* wurtzite OZn (P6₃mc), substitutional C on the O site (C_O), charge +1, spin 3/2, about C3v symmetry, nucleus: Zn with 4 O at 1.96 to 1.99 Å, 3.81 Å from the atom with the most spin, mean of 6 alike: r2SCAN on HSE06 geometries (remark: this charge is never the stable one; the sign means little, as η is near 1) ⁶⁷Zn electric quadrupole coupling e²qQ/h 3.84 MHz